Computed values

| Crystal | Symmetry | Case | Method | Remark | Result |
|---|---|---|---|---|---|
| AuSrSi3 | I4mm | - | BLYP | doubtful: it includes the strain energy of another functional's geometry | formation energy -0.20 eV/atom |
| ordered In0.6Ga0.4As | Cm | (0 1 0) surface plane, 4.2 Å thick | PBE | - | mean distance to the nearest neighbour 2.517 Å; distance between the film's outermost nuclei 3.130 Å; shortest distance between two atoms 2.431 Å |
| SnTiS2TeSe | - | ultrathin sheet | r²SCAN+D3(BJ)-ATM | - | density of states within about 0.4 eV of the Fermi level 0.291 states/eV per atom; energy of mixing from TiSnS2Se2 and TiSnS2Te2 as such sheets 0.789 meV/atom |
| Sc2AlN3 | P-3m1 | (10-10) surface, 13.4 Å film | HSEsol | - | ionization energy 4.55 eV |
| TiNb2TaC4 | P2/m | neutral Ta-on-Nb antisite (site 2 of 2), 32-atom cell, from the pure elements | rev-vdW-DF2 | doubtful: it includes the strain energy of another functional's geometry | formation energy -0.08 eV |
| In4Ba | I4/mmm | neutral indium self-interstitial (In_i), 25-atom host supercell | PBEsol | - | largest shift of a host atom 1.115 Å |
| SnTiSe4 | P3m1 | arsenic at the selenium position (AsSe) (site 3 of 4), 1-in-16 replacement | LDA | doubtful: it includes the strain energy of another functional's geometry | substitution energy 1.38 eV |
| W2S3Se | Cm | sheet, 3 layers | PBE+D3(BJ) | - | mean distance to the nearest neighbour 2.427 Å; height between the outermost atoms 15.61 Å; mean spacing of the layers 6.151 Å |
| scandium tantalate | C2/c | (0 1 0) surface plane, 16.2 Å thick | HSE03 | - | ionization energy 7.51 eV |
| B2 NiAl | Pm-3m | - | LDA (VWN) | - | density of states within about 0.4 eV of the Fermi level 0.424 states/eV per atom |
| Co2W2BAs | Pmn21 | - | PBEsol | - | formation energy -0.23 eV/atom |
| CdKSb | P4/nmm | (1 0 0) surface plane, 9.6 Å thick | r2SCAN | - | ionization energy 3.29 eV |